Simulation summary

| Formula | Symmetry | Case | Theory | r_min(Sr–Sb), charge state q = +1 [Å] | off-centre displacement of the Sr atom at charge +1 [Å] | r_min(Sr–Sb), charge state q = 0 [Å] | off-centre displacement of the Sr atom at charge 0 [Å] | r_min(Sr–Sb), charge state q = -1 [Å] | off-centre displacement of the Sr atom at charge -1 [Å] |
|---|---|---|---|---|---|---|---|---|---|
| AlSb | F-43m | Sr_Al | DD-RSH-CAM | 3.14 | 1.36 | 3.06 | 1.20 | 3.04 | 1.10 |